DFT results

crystal; space group; system; method; total spin magnetic moment of the cell [Bohr magnetons]
In5KS8; C2/m, no. 12; neutral indium vacancy (site 3 of 3), 28 atoms per supercell; MS1; 0.999